Simulation summary

tetragonal Ag2BaS4Si (I-42m)
functional: r2SCAN+D3(BJ)
average volume per atom: 22.5 A^3/atom

orthorhombic C6CrSi4Ti (Pmm2)
functional: PBEsol
average volume per atom: 10.8 A^3/atom

rhombohedral BeS3Te2Zn4 (R3m)
functional: HLE17
conduction-band effective mass: 0.24 m_0

triclinic HfPtS3Se3Sn (P1)
functional: r2SCANh
calculated E_g: 1.76 eV

cubic intermetallic Zr2RuPd (Fm-3m)
functional: r²SCAN
density of electronic states g(E) within roughly 0.2 eV on either side of the Fermi level: 0.773 states/eV per atom
Fermi-surface average of v_F: 4.504 10⁵ m/s

rhombohedral PtS (platinum sulfide) (R3m)
functional: HSE06
calculated E_g: 0.00 eV
measured: PtS (P42/mmc): optical gap = 0.8 eV (300 K, direct)

monoclinic RbK2TlCl4 (rubidium potassium thallium chloride) (P2/m)
functional: AK13
average ε_∞: 2.288
orientationally averaged refractive index in the long-wavelength limit: 1.512

Rb2LaScS4 (P-3m1), on the lattice of Rb2YScS4
functional: HSE06+BSE
remark: doubtful
E_B of the lowest-lying direct exciton: 0.472 eV
spectral position of the lowest-energy bright exciton: 2.737 eV
refractive index at 589 nm including excitonic effects: 2.619